Calculations on FrCsAt2 (No. 123) (-1.6% equibiaxial strain in (001)) with optB86b-vdW yield a mean atomic volume of 49.8 Å3/atom.

Calculations on Ag2Al2SeS3 (No. 5) with LDA yield a mean atomic volume of 20.9 Å3/atom.